SCAN predicts that ordered Si<sub>0.75</sub>Ge<sub>0.25</sub>SSe in P1, triclinic (remark: doubtful: it includes the strain energy of another functional's geometry) has an energy of mixing from SiSSe and GeSSe in the P21/c structure of 0.246 meV/atom.